Calculated properties

| compound | symmetry | case | method | remark | result |
|---|---|---|---|---|---|
| Ni_4 on α-cristobalite SiO$_2$(101) with 4.9 F/nm² | - | lowest total energy among the structures sampled, no cluster-surface reaction | r2SCAN+rVV10 | this method missed its lab check; rests on an intact structure that is metastable against reacting with the surface | energy to split into supported clusters of 2 and 2 atoms 2.88 eV |
| polar orthorhombic Pca2₁ Hf$_{0.5}$Zr$_{0.5}$O$_2$ with an O vacancy at the 180° domain wall on (110) | - | with the tetragonal pattern reversed and the polar layers in register, cations ordered in planes that alternate along c, charge 0, defect at (0.25, 0.75, 0.25) of the non-polar parent's cell, 3-fold O site, one defect per 74 Å² of wall, wall moving with oxygen crossing the cation plane | r2SCAN on r2SCAN+rVV10 geometries | not checked against measurements; depends on the cell's width | barrier to the wall stepping through the defect in the more favorable direction 0.229 eV; ΔE‡ of the domain-wall step through the defect, harder direction 0.481 eV; E$_a$ for domain-wall motion past the defect (overall, easy direction) 0.566 eV; E$_a$ for domain-wall motion past the defect (overall, hard direction) 0.579 eV; pristine-wall migration barrier for the same area of wall 0.262 eV |
| reaction (CH₃)₂NNH₂* + O* → CH₃N(CH₂)NH₂* + OH* on the W(110) surface | - | - | rev-vdW-DF2 | this method missed its lab check | energy barrier measured from the isolated adsorbed reactants 1.40 eV |
| bare Mo(110) | - | ordered monolayer of the thiol C12H26S (R-SH → RS* + ½ H2, R = dodecyl), 4.77 molecules per nm², 1 per cell | rev-vdW-DF2 | this kind of calculation missed its lab check; such changes were mostly too negative | work function change upon coating -2.04 eV |
| Ta at the Mo(110)/α-quartz SiO$_2$(0001) coincidence interface with O-terminated SiO$_2$ | - | solute on the most compressed Mo site, one per 1.19 nm², 17:6 cell match, 4.7° rotation, SiO$_2$ strain -0.9% and -4.3% | DFT-r2SCAN | not checked against measurements; an idealized interface, with no sites tried inside the SiO2; the partner has distorted | solute segregation energy, referenced to a substitutional site in bulk Mo (negative values favour segregation) -0.37 eV |
| amorphous InGaZnO$_4$ quenched at 3 K/ps | - | Ga atom (bonded to 4 O; 2.87 Å from the defect) at an O vacancy (charge +2; the missing O was bonded to 1 In, 1 Ga and 2 Zn; nearest metals Zn at 2.1 Å, Zn at 2.2 Å, Ga at 2.2 Å, In at 2.3 Å and Ga at 2.9 Å) | DFT-r2SCAN | such values missed their lab check; a learned potential made the glass | ⁷¹Ga quadrupolar coupling constant C_Q 16.0 MHz; EFG asymmetry parameter η 0.69 |
| cubic GaAs (gallium arsenide) | F$\bar{4}$3m | (110) APB, 2% biaxial in-plane compression, following lateral sliding out of the ideal configuration | LDA on r2SCAN geometries | not checked against measurements | fault energy per unit area 458 mJ/m² |
| amorphous Zn2SiO4 | - | reaction Si-O + HF → Si-F + H-O of one molecule with one Si-O bond, at one 1.65 Å bond picked as typical, with the attacked Si bonded to 4 O, and the leaving O to 1 Si and 2 Zn at angles of 117° and 134° to the bond | rev-vdW-DF2 on r2SCAN+rVV10 geometries | not checked against measurements; a learned potential made the glass; the search is unsure in glasses with a metal | pre-reaction complex (PRC) formation energy from the free gas molecule and the empty glass host 0.01 eV |